Relaxed structures from a DFT study of an N vacancy near the interface of SiO2 on the polar faces of GaN

They can include metastable forms and reference structures, such as a clean host or a free molecule. Learned potentials proposed many of the starting structures, and made any amorphous part.

A periodic cell (Ga79H6N74O73Si33, charge +1), relaxed in r2SCAN:
265
Lattice="11.4786 0 0 -0.4415 11.4701 0 0.483 -0.349 25.1699" pbc="T T T"
N 2.266 8.881 0.423
N 8.425 7.239 0.486
N 9.349 4.217 0.674
N 6.234 4.845 0.723
N 3.158 5.735 0.69
N 0.096 6.503 0.678
N 4.519 11.301 0.716
N 1.838 0.498 0.832
N 0.966 3.491 0.838
N 10.669 9.594 0.802
N 7.684 10.388 0.831
N 10.273 1.223 0.885
N 7.175 1.939 0.894
N 4.058 2.788 0.966
Ga 10.27 7.756 1.249
Ga 3.949 9.532 1.159
Ga 11.088 4.766 1.345
Ga 7.972 5.437 1.256
Ga 4.994 6.229 1.293
Ga 1.859 7.077 1.251
Ga 0.98 10.132 1.312
Ga 6.732 0.162 1.443
Ga 3.62 0.998 1.416
Ga 8.945 2.471 1.429
Ga 2.708 4.035 1.45
Ga 7.393 8.605 1.4
Ga 0.515 1.738 1.496
Ga 5.839 3.188 1.531
Ga 9.436 10.939 1.486
N 4.087 9.333 3.136
N 8.032 5.516 3.238
N 1.873 7.068 3.226
N 10.227 7.798 3.226
N 11.118 4.748 3.302
N 4.964 6.275 3.252
N 7.175 8.558 3.278
N 0.998 10.095 3.265
N 6.734 0.145 3.371
N 3.634 0.924 3.363
N 0.549 1.701 3.412
N 8.923 2.461 3.378
N 5.835 3.205 3.438
N 2.732 4.001 3.373
N 9.393 10.867 3.403
Ga 3.196 5.794 3.931
Ga 0.1 6.54 3.902
Ga 8.499 7.257 3.95
Ga 5.382 8.054 3.893
Ga 2.327 8.833 3.903
Ga 10.72 9.562 3.948
Ga 1.869 0.402 3.985
Ga 10.259 1.197 4.03
Ga 7.168 1.935 4.027
Ga 4.051 2.713 4.028
Ga 0.966 3.498 4.001
Ga 9.352 4.261 3.961
Ga 6.285 5.017 3.964
Ga 7.62 10.353 4
Ga 4.515 11.106 3.955
N 1.869 0.395 5.925
N 0.975 3.477 5.926
N 9.351 4.26 5.905
N 6.283 5.02 5.909
N 3.214 5.78 5.875
N 0.109 6.538 5.865
N 8.488 7.29 5.893
N 5.407 8.066 5.86
N 2.338 8.846 5.861
N 10.73 9.571 5.891
N 7.619 10.336 5.933
N 4.524 11.101 5.909
N 10.265 1.177 5.967
N 7.154 1.933 5.951
N 4.056 2.711 5.963
Ga 8.921 2.467 6.547
Ga 11.128 4.747 6.535
Ga 1.893 7.055 6.495
Ga 10.256 7.805 6.54
Ga 6.733 0.144 6.575
Ga 3.63 0.906 6.562
Ga 0.573 1.689 6.578
Ga 5.838 3.236 6.565
Ga 2.728 4.014 6.561
Ga 8.032 5.518 6.592
Ga 4.966 6.287 6.567
Ga 7.166 8.556 6.57
Ga 4.096 9.322 6.567
Ga 1.001 10.091 6.577
Ga 9.403 10.833 6.557
N 1.919 7.055 8.419
N 6.749 0.145 8.524
N 3.631 0.907 8.508
N 0.594 1.675 8.526
N 8.909 2.46 8.467
N 5.831 3.237 8.504
N 2.704 4.02 8.497
N 11.128 4.723 8.472
N 8.019 5.514 8.549
N 4.977 6.282 8.526
N 10.251 7.805 8.485
N 7.183 8.561 8.527
N 4.116 9.321 8.535
N 1.006 10.096 8.548
N 9.425 10.816 8.496
Ga 10.256 1.18 9.025
Ga 0.15 6.528 8.999
Ga 7.151 1.956 9.139
Ga 4.036 2.736 9.071
Ga 9.36 4.228 9.134
Ga 2.325 8.801 9.146
Ga 4.532 11.136 9.134
Ga 1.896 0.402 9.237
Ga 0.963 3.467 9.195
Ga 6.251 4.992 9.244
Ga 3.202 5.781 9.179
Ga 8.5 7.288 9.198
Ga 5.446 8.034 9.21
Ga 10.738 9.547 9.215
Ga 7.662 10.346 9.168
N 10.224 1.188 10.897
N 0.22 6.527 10.86
N 3.979 2.763 10.953
N 7.118 1.96 11.085
N 9.349 4.21 11.068
N 3.22 5.77 11.1
N 2.367 8.803 11.092
N 7.734 10.369 11.11
N 4.528 11.153 11.114
N 0.894 3.433 11.213
N 6.211 4.958 11.249
N 8.504 7.27 11.17
N 5.477 8.055 11.227
N 1.923 0.409 11.287
N 10.785 9.49 11.251
Ga 4.121 9.344 11.496
Ga 11.1 4.847 11.603
Ga 6.795 0.162 11.704
Ga 0.425 1.574 11.719
Ga 8.915 2.421 11.673
Ga 5.712 3.122 11.734
Ga 10.343 7.595 11.674
Ga 9.532 10.911 11.681
Ga 3.742 1.052 11.752
Ga 2.711 4.004 11.8
Ga 8.011 5.452 11.773
Ga 1.887 7.002 11.789
Ga 7.269 8.619 11.882
Ga 1.09 10.038 11.929
Ga 4.91 6.267 11.96
O 10.627 6.049 13.047
O 10.982 0.346 13.18
O 4.879 2.036 13.212
H 2.73 3.944 13.325
H 1.67 6.929 13.296
O 6.668 -0.164 13.445
O 8.946 1.994 13.435
O 8.184 5.303 13.561
O 7.436 8.934 13.671
O 1.474 9.767 13.673
O 4.827 6.344 13.785
Si 9.609 5.577 14.24
Si 9.842 0.936 14.254
Si 7.106 10.352 14.394
O 8.533 11.114 14.735
Si 4.971 2.412 14.82
O 6.077 3.62 14.87
O 3.197 8.067 14.868
Si 2.412 9.479 14.938
O 3.574 10.627 14.943
O 10.154 4.246 14.952
Si 3.96 6.662 15.114
O 2.843 5.482 15.334
O 9.642 6.826 15.27
O 3.528 2.907 15.352
O 10.597 1.682 15.471
O 5.445 1.181 15.746
O 0.997 3.506 15.678
O 6.141 10.227 15.703
Si 10.91 3.21 15.932
Si 2.508 4.02 15.942
O 7.393 5.835 16.033
Si 4.769 11.055 15.959
Si 6.795 4.307 16.157
O 1.588 9.523 16.317
Si 8.543 6.939 16.437
O 4.815 6.792 16.527
O 7.921 3.289 16.702
O 8.218 8.519 16.66
O 10.555 9.834 16.868
O 5.638 4.441 17.292
O 10.369 3.361 17.47
O 2.619 4.109 17.532
Si 0.548 9.551 17.524
Si 9.068 9.636 17.489
O 4.279 10.735 17.468
O 8.168 10.97 17.676
Si 5.296 5.937 17.843
O 9.146 6.465 17.864
Si 8.84 3.204 18.043
O 0.585 8.134 18.336
O 0.97 10.751 18.551
O 6.627 6.432 18.68
O 8.595 1.819 18.823
Si 2.79 4.85 18.937
O 4.09 5.824 18.908
Si 4.919 -0.215 18.983
Si 8.05 0.311 18.979
O 9.415 9.186 19.017
O 6.458 0.242 19.137
O 8.374 4.361 19.092
Si 8.159 5.969 19.053
O 4.016 1.119 19.187
O 1.506 5.773 19.284
Si 1.039 7.28 19.639
O 3.003 3.629 19.963
O 4.078 10.037 20.014
Si 1.25 -0.16 20.068
Si 3.193 2.056 20.23
O 1.703 1.383 20.266
O 2.307 8.033 20.311
O 8.196 11.087 20.334
Si 9.475 10.107 20.356
O 8.622 6.626 20.452
O 10.75 11.087 20.497
O 11.264 7.128 20.686
Si 2.93 9.377 20.963
O 1.742 10.466 21.086
Si 9.788 7.372 21.288
O 9.507 8.958 21.483
O 4.08 2.061 21.582
O 5.254 -0.15 22.486
O 3.341 8.945 22.511
Si 4.833 1.379 22.807
O 9.641 6.78 22.829
O 6.066 2.144 23.54
O 4.889 4.398 23.543
O 11.02 4.609 23.508
O 2.279 5.005 23.508
O 1.145 7.655 23.475
O 9.722 2.242 23.603
O 8.316 4.424 23.599
O 1.073 1.193 23.7
O 6.933 6.603 23.66
O 7.675 -0.322 23.767
O 4.253 6.856 23.753
Si 2.292 8.723 23.76
O 8.219 8.662 23.769
O 9.847 10.681 23.808
O 3.639 1.108 23.936
Ga 0.738 5.905 23.88
Si 8.492 7.091 23.911
O 1.647 10.22 23.852
Si 9.75 3.787 24.015
Ga 6.586 3.905 23.952
Ga 5.51 10.663 23.988
Ga 10.814 0.919 24.08
Si 3.721 5.321 24.065
Si 2.277 0.308 24.238
Si 8.394 10.177 24.218
Si 5.663 7.255 24.431
O 5.611 8.85 24.672
H 7.613 1.548 25.039
H 1.473 3.09 24.984
H 11.105 9.363 24.955
H 4.585 2.432 25.119

A periodic cell (Ga79H6N74O73Si33, charge -1), relaxed in r2SCAN:
265
Lattice="11.4786 0 0 -0.4415 11.4701 0 0.483 -0.349 25.1699" pbc="T T T"
N 8.409 7.253 0.518
N 2.385 8.774 0.538
N 9.386 4.202 0.694
N 3.289 5.797 0.726
N 0.117 6.492 0.742
N 4.592 11.166 0.705
N 6.237 4.933 0.761
N 10.749 9.562 0.816
N 1.9 0.437 0.852
N 10.319 1.182 0.906
N 7.203 1.954 0.904
N 1.034 3.475 0.855
N 7.683 10.314 0.873
N 4.116 2.731 0.986
Ga 4.233 9.255 1.028
Ga 10.234 7.749 1.25
Ga 8.016 5.46 1.256
Ga 1.897 7.061 1.321
Ga 1.103 10.045 1.298
Ga 6.766 0.139 1.42
Ga 3.707 0.893 1.404
Ga 8.99 2.445 1.426
Ga 2.8 4.038 1.431
Ga 11.132 4.744 1.364
Ga 5.077 6.372 1.366
Ga 7.042 8.498 1.385
Ga 0.586 1.69 1.478
Ga 5.881 3.226 1.522
Ga 9.455 10.862 1.472
N 4.131 9.313 3.23
N 11.155 4.727 3.326
N 8.071 5.506 3.259
N 4.998 6.274 3.343
N 1.903 7.039 3.292
N 10.257 7.782 3.251
N 7.202 8.547 3.348
N 1.039 10.068 3.286
N 6.771 0.139 3.376
N 3.682 0.902 3.373
N 0.595 1.683 3.411
N 8.963 2.447 3.386
N 5.878 3.207 3.445
N 2.78 3.992 3.373
N 9.431 10.848 3.409
Ga 0.124 6.529 3.91
Ga 8.518 7.269 3.947
Ga 2.387 8.825 3.912
Ga 10.761 9.546 3.939
Ga 4.555 11.067 3.949
Ga 1.914 0.373 3.966
Ga 10.3 1.174 4.007
Ga 7.2 1.917 4.013
Ga 4.094 2.693 4.007
Ga 1.012 3.478 3.987
Ga 9.382 4.248 3.959
Ga 6.323 5.014 3.978
Ga 3.235 5.779 3.959
Ga 5.417 8.065 3.959
Ga 7.652 10.326 3.981
N 1.898 0.384 5.929
N 1.005 3.465 5.929
N 9.379 4.248 5.919
N 6.315 5.008 5.938
N 3.239 5.766 5.913
N 0.133 6.525 5.891
N 8.517 7.278 5.919
N 5.435 8.053 5.938
N 2.361 8.833 5.901
N 10.756 9.56 5.905
N 7.648 10.331 5.945
N 4.555 11.094 5.936
N 10.294 1.168 5.967
N 7.183 1.925 5.956
N 4.086 2.702 5.965
Ga 3.66 0.896 6.549
Ga 8.95 2.456 6.536
Ga 11.156 4.735 6.53
Ga 1.916 7.045 6.503
Ga 10.28 7.795 6.54
Ga 9.427 10.825 6.546
Ga 6.763 0.135 6.567
Ga 0.601 1.676 6.562
Ga 5.867 3.224 6.557
Ga 2.756 4 6.558
Ga 8.063 5.512 6.596
Ga 4.993 6.274 6.582
Ga 7.199 8.552 6.576
Ga 4.118 9.317 6.579
Ga 1.026 10.08 6.57
N 1.935 7.048 8.441
N 6.771 0.141 8.534
N 3.647 0.904 8.511
N 0.611 1.671 8.529
N 8.929 2.455 8.471
N 5.85 3.231 8.512
N 2.722 4.013 8.505
N 11.146 4.716 8.482
N 10.27 7.8 8.501
N 9.443 10.815 8.503
N 8.039 5.509 8.568
N 4.995 6.272 8.552
N 7.206 8.559 8.55
N 4.131 9.317 8.565
N 1.022 10.092 8.56
Ga 10.274 1.175 9.02
Ga 0.166 6.522 9.003
Ga 7.17 1.951 9.131
Ga 4.054 2.73 9.061
Ga 9.379 4.221 9.133
Ga 2.339 8.797 9.149
Ga 4.55 11.135 9.125
Ga 1.912 0.397 9.224
Ga 0.982 3.462 9.187
Ga 6.269 4.986 9.245
Ga 3.219 5.775 9.182
Ga 8.519 7.285 9.202
Ga 5.467 8.029 9.209
Ga 10.753 9.546 9.208
Ga 7.681 10.344 9.168
N 10.236 1.188 10.902
N 3.987 2.764 10.948
N 0.227 6.525 10.873
N 7.127 1.961 11.085
N 9.359 4.208 11.078
N 3.228 5.769 11.109
N 2.375 8.802 11.107
N 7.744 10.371 11.121
N 4.536 11.157 11.113
N 0.903 3.436 11.218
N 8.513 7.272 11.184
N 5.488 8.053 11.239
N 1.929 0.408 11.296
N 6.216 4.96 11.264
N 10.792 9.491 11.254
Ga 4.132 9.345 11.481
Ga 11.107 4.848 11.61
Ga 6.801 0.163 11.696
Ga 3.747 1.051 11.737
Ga 0.438 1.58 11.704
Ga 8.922 2.419 11.671
Ga 5.719 3.124 11.724
Ga 10.352 7.601 11.672
Ga 9.54 10.91 11.684
Ga 2.722 4.003 11.797
Ga 8.018 5.452 11.772
Ga 1.896 7.001 11.794
Ga 7.275 8.621 11.887
Ga 1.093 10.035 11.926
Ga 4.913 6.272 11.968
O 10.63 6.048 13.065
O 10.95 0.326 13.2
O 4.871 2.059 13.207
H 2.736 3.945 13.323
H 1.679 6.925 13.302
O 6.644 -0.158 13.439
O 8.93 1.994 13.438
O 8.175 5.316 13.565
O 7.409 8.94 13.683
O 1.416 9.755 13.682
O 4.78 6.383 13.797
Si 9.597 5.588 14.247
Si 9.813 0.93 14.261
Si 7.068 10.358 14.399
Si 4.947 2.442 14.807
O 8.486 11.126 14.761
O 6.04 3.66 14.869
O 3.14 8.086 14.919
O 3.521 10.652 14.922
O 10.13 4.253 14.961
Si 2.357 9.501 14.95
Si 3.913 6.681 15.128
O 2.803 5.49 15.341
O 9.614 6.832 15.285
O 3.501 2.92 15.352
O 10.565 1.684 15.479
O 5.433 1.206 15.715
O 0.968 3.502 15.683
O 6.078 10.233 15.693
Si 10.878 3.212 15.939
Si 2.477 4.026 15.949
Si 4.719 11.088 15.936
O 7.344 5.867 16.025
Si 6.754 4.34 16.16
O 1.523 9.578 16.323
Si 8.5 6.961 16.438
O 4.764 6.802 16.544
O 8.171 8.541 16.645
O 7.886 3.323 16.697
O 10.478 9.897 16.843
O 5.594 4.457 17.294
O 4.197 10.828 17.438
O 10.332 3.372 17.473
O 2.583 4.11 17.538
Si 0.46 9.583 17.516
Si 8.999 9.674 17.478
O 8.079 10.995 17.658
Si 5.236 5.946 17.862
O 9.085 6.487 17.869
Si 8.798 3.227 18.044
O 0.438 8.136 18.271
O 0.879 10.761 18.564
O 6.571 6.441 18.683
O 8.553 1.837 18.81
Si 2.705 4.874 18.942
O 4.022 5.827 18.914
Si 4.835 -0.125 18.958
Si 7.976 0.338 18.969
O 9.349 9.227 19
O 6.382 0.315 19.097
O 8.329 4.38 19.089
Si 8.104 5.991 19.068
O 3.955 1.221 19.187
O 1.41 5.804 19.224
Si 0.922 7.309 19.59
O 3.967 10.117 19.936
O 2.872 3.671 19.99
Si 1.165 -0.144 20.088
O 2.209 8.095 20.159
O 1.632 1.397 20.268
Si 3.111 2.1 20.271
O 8.105 11.1 20.316
Si 9.392 10.126 20.358
O 8.565 6.641 20.457
O 10.655 11.126 20.492
O 11.179 7.159 20.67
Si 2.851 9.397 20.881
O 1.649 10.466 21.088
Si 9.711 7.384 21.334
O 9.433 8.978 21.474
O 3.983 2.123 21.621
O 3.376 8.91 22.317
O 5.36 0.012 22.431
Si 4.827 1.478 22.831
O 9.541 6.799 22.853
Si 5.584 7.63 22.962
O 4.927 4.729 23.409
O 11.018 4.656 23.512
O 1.255 7.593 23.48
O 9.868 2.232 23.61
O 5.96 2.371 23.569
O 8.347 4.374 23.623
O 1.129 0.901 23.654
O 2.282 4.871 23.71
O 3.882 7.047 23.709
O 7.703 -0.277 23.832
O 6.831 6.553 23.805
Si 2.616 8.44 23.753
O 8.123 8.657 23.757
Ga 0.775 5.893 23.948
O 2.026 10.035 23.939
O 9.833 10.613 23.86
Ga 5.52 10.655 23.91
O 3.677 1.079 23.961
Si 9.792 3.775 24.033
Ga 6.556 4.165 23.962
Si 8.373 7.08 23.966
Ga 10.868 0.836 24.106
Si 3.709 5.451 24.1
Si 2.392 0.136 24.247
O 5.43 8.835 24.203
Si 8.363 10.142 24.273
H 7.64 1.572 25.049
H 1.556 3.123 25
H 11.191 9.309 24.966
H 4.683 2.379 25.139

A periodic cell (Ga79H6N74O73Si33, charge -3), relaxed in r2SCAN:
265
Lattice="11.4786 0 0 -0.4415 11.4701 0 0.483 -0.349 25.1699" pbc="T T T"
N 2.405 8.847 0.431
N 8.337 7.31 0.503
N 9.349 4.248 0.65
N 3.092 5.701 0.64
N 6.238 4.862 0.689
N 0.062 6.53 0.68
N 4.6 11.243 0.655
N 1.889 0.484 0.836
N 0.967 3.489 0.832
N 10.743 9.604 0.8
N 7.765 10.458 0.817
N 10.317 1.236 0.885
N 7.204 1.981 0.87
N 4.082 2.758 0.954
Ga 4.956 6.283 1.111
Ga 7.967 5.505 1.229
Ga 1.863 7.098 1.228
Ga 10.182 7.794 1.226
Ga 4.401 9.367 1.206
Ga 11.093 4.786 1.338
Ga 1.097 10.085 1.301
Ga 6.786 0.187 1.397
Ga 3.706 0.926 1.38
Ga 8.977 2.493 1.407
Ga 2.723 4.015 1.432
Ga 6.944 8.735 1.399
Ga 0.562 1.729 1.488
Ga 5.859 3.215 1.51
Ga 9.481 10.93 1.48
N 8.059 5.553 3.22
N 4.987 6.328 3.156
N 1.892 7.092 3.206
N 10.254 7.825 3.214
N 4.099 9.369 3.245
N 6.771 0.182 3.345
N 3.681 0.942 3.337
N 11.141 4.772 3.293
N 7.227 8.606 3.349
N 1.033 10.112 3.26
N 0.592 1.728 3.402
N 8.958 2.494 3.358
N 5.867 3.242 3.415
N 2.764 4.026 3.355
N 9.438 10.902 3.4
Ga 9.367 4.298 3.944
Ga 6.295 5.075 3.911
Ga 3.24 5.839 3.882
Ga 0.125 6.576 3.876
Ga 8.517 7.315 3.929
Ga 5.426 8.094 3.895
Ga 2.366 8.855 3.906
Ga 10.753 9.585 3.93
Ga 1.917 0.418 3.955
Ga 10.296 1.227 4.006
Ga 7.199 1.963 4.002
Ga 4.087 2.732 3.994
Ga 0.998 3.529 3.986
Ga 7.657 10.377 3.987
Ga 4.557 11.123 3.956
N 3.248 5.823 5.839
N 0.139 6.575 5.847
N 1.909 0.433 5.897
N 10.301 1.221 5.945
N 7.193 1.976 5.93
N 4.099 2.745 5.931
N 1.008 3.517 5.915
N 9.381 4.294 5.894
N 6.311 5.062 5.874
N 8.528 7.319 5.895
N 5.44 8.087 5.867
N 2.362 8.864 5.864
N 10.759 9.604 5.883
N 7.654 10.385 5.926
N 4.564 11.14 5.907
Ga 3.674 0.94 6.542
Ga 8.957 2.502 6.537
Ga 5.878 3.281 6.542
Ga 2.779 4.057 6.519
Ga 11.156 4.797 6.516
Ga 1.919 7.082 6.499
Ga 10.288 7.835 6.536
Ga 1.043 10.121 6.546
Ga 9.43 10.879 6.534
Ga 6.768 0.186 6.567
Ga 0.609 1.719 6.554
Ga 8.057 5.557 6.575
Ga 4.997 6.326 6.563
Ga 7.195 8.595 6.55
Ga 4.128 9.35 6.554
N 1.933 7.081 8.429
N 6.789 0.192 8.501
N 3.677 0.949 8.477
N 0.627 1.716 8.51
N 8.951 2.499 8.461
N 5.88 3.284 8.489
N 2.767 4.062 8.45
N 11.158 4.784 8.456
N 8.052 5.549 8.54
N 5.009 6.321 8.514
N 10.283 7.851 8.497
N 7.206 8.608 8.504
N 4.146 9.351 8.495
N 1.06 10.139 8.498
N 9.453 10.883 8.472
Ga 10.288 1.225 9.038
Ga 4.085 2.768 9.049
Ga 7.188 1.991 9.14
Ga 1.023 3.534 9.108
Ga 9.398 4.264 9.133
Ga 0.179 6.573 9.05
Ga 10.789 9.637 9.143
Ga 7.686 10.387 9.143
Ga 4.568 11.139 9.148
Ga 1.956 0.425 9.183
Ga 3.243 5.826 9.168
Ga 8.499 7.335 9.17
Ga 2.387 8.844 9.177
Ga 6.28 5.045 9.252
Ga 5.453 8.093 9.254
N 10.294 1.237 10.942
N 4.029 2.807 10.932
N 0.175 6.564 10.96
N 7.185 2.006 11.088
N 0.983 3.513 11.082
N 9.399 4.23 11.056
N 3.247 5.818 11.085
N 2.376 8.832 11.064
N 10.825 9.619 11.134
N 7.755 10.411 11.075
N 4.578 11.198 11.053
N 8.533 7.323 11.173
N 5.517 8.069 11.195
N 1.974 0.443 11.262
N 6.261 5.001 11.273
Ga 10.342 7.814 11.442
Ga 0.56 1.695 11.479
Ga 11.151 4.827 11.645
Ga 6.788 0.183 11.654
Ga 3.819 1.056 11.699
Ga 8.962 2.453 11.727
Ga 5.761 3.158 11.715
Ga 9.525 10.94 11.703
Ga 2.769 4.059 11.762
Ga 8.08 5.487 11.767
Ga 1.927 7.086 11.796
Ga 4.939 6.358 11.946
Ga 7.232 8.673 11.854
Ga 1.152 10.05 11.896
Ga 4.131 9.402 12.078
O 4.886 2.082 13.2
O 10.732 0.01 13.311
H 2.695 3.955 13.284
H 1.753 6.909 13.299
O 6.745 0.014 13.431
O 11.067 5.346 13.381
O 9.034 2.018 13.494
O 8.384 5.266 13.529
O 7.46 9.057 13.637
O 1.312 9.664 13.676
O 4.767 6.325 13.801
Si 9.768 0.84 14.331
Si 9.778 5.343 14.322
Si 7.019 10.424 14.394
Si 4.942 2.4 14.803
O 6.098 3.557 14.926
Si 2.292 9.43 14.921
O 3.142 8.053 15.027
O 3.334 10.681 15.043
O 8.328 11.209 15.011
Si 3.916 6.642 15.132
O 3.489 2.912 15.315
O 9.737 6.7 15.261
O 9.907 4.114 15.357
O 2.785 5.469 15.376
O 10.649 1.555 15.507
O 5.942 10.165 15.6
O 5.347 1.153 15.745
O 0.928 3.484 15.778
Si 2.461 3.994 15.943
Si 4.623 11.034 15.946
O 7.45 5.702 16.05
Si 10.869 3.055 16.074
Si 6.823 4.195 16.224
O 1.417 9.436 16.29
Si 8.613 6.813 16.406
O 4.815 6.707 16.543
O 8.21 8.385 16.63
O 7.867 3.126 16.839
O 10.428 9.858 16.937
O 5.65 4.367 17.341
O 2.659 4.034 17.534
Si 0.438 9.531 17.526
Si 8.938 9.554 17.501
O 4.232 10.718 17.488
O 10.366 3.078 17.646
O 7.966 10.834 17.751
Si 5.297 5.867 17.858
O 9.169 6.365 17.87
Si 8.812 3.053 18.159
O 0.454 8.132 18.382
O 0.931 10.739 18.518
O 6.638 6.355 18.692
Si 2.764 4.808 18.925
O 4.089 5.752 18.933
Si 4.808 -0.223 18.997
O 8.515 1.692 18.968
O 9.272 9.074 19.025
Si 7.926 0.196 19.072
Si 8.174 5.892 19.065
O 6.338 0.218 19.24
O 3.914 1.125 19.163
O 8.387 4.28 19.15
O 1.472 5.752 19.182
Si 0.975 7.229 19.627
Si 1.154 -0.206 20.042
O 2.883 3.603 19.986
O 3.927 10.035 19.998
O 1.632 1.323 20.296
Si 3.11 2.029 20.251
O 2.258 7.968 20.273
Si 9.398 10.013 20.348
O 8.072 10.93 20.402
O 10.624 11.069 20.37
O 8.622 6.563 20.462
O 11.247 6.997 20.709
Si 2.818 9.328 20.955
O 1.57 10.356 21.067
Si 9.781 7.291 21.333
O 9.577 8.892 21.473
O 4.03 2.037 21.571
O 5.285 -0.14 22.413
O 3.307 8.928 22.45
Si 4.85 1.365 22.778
O 9.597 6.775 22.875
O 6.089 2.148 23.462
O 8.3 4.34 23.533
O 10.985 4.638 23.456
O 2.202 4.88 23.494
O 4.116 6.75 23.525
O 1.207 7.622 23.486
O 9.803 2.239 23.588
O 4.841 4.323 23.556
O 6.924 6.597 23.557
O 7.705 -0.285 23.743
O 1.127 1.133 23.679
O 8.206 8.718 23.728
Si 2.386 8.662 23.798
O 9.874 10.692 23.756
O 3.683 1.074 23.922
Ga 6.573 3.906 23.947
Ga 0.727 5.892 23.904
Si 8.431 7.153 23.947
O 1.731 10.173 23.874
Ga 5.547 10.617 23.908
Si 9.747 3.787 23.996
Si 3.646 5.252 24.024
Ga 10.866 0.907 24.098
Si 5.537 7.203 24.217
O 5.477 8.799 24.173
Si 8.42 10.216 24.228
Si 2.329 0.264 24.25
H 7.644 1.578 25.016
H 1.482 3.104 24.978
H 11.175 9.376 24.954
H 4.603 2.419 25.108
